{"formula": "GeZr3O8", "sg": "#115", "case": "keeping the HfZr3O8 lattice", "xc": "DFT (PBE)", "calculated smallest direct gap [eV]": 0.802}
{"formula": "AgEuO2", "sg": "#166", "xc": "DFT-LDA", "net magnetic moment [μB/atom]": 1.50}
{"formula": "VMoS4", "sg": "#187", "xc": "PBE+D3(BJ)", "density of states within about 0.2 eV of the Fermi level [states/eV per atom]": 0.311, "spin polarisation near the Fermi level [%]": -36.50, "largest spin moment on one atom [μB]": 0.691}
{"formula": "cubic caesium lead fluoride", "case": "under biaxial strain of +1.5% in the (001) plane", "xc": "MACE-MPA-0 (machine-learned potential)", "lowest optical phonon at the zone centre (negative if imaginary) [cm⁻¹]": -42.02}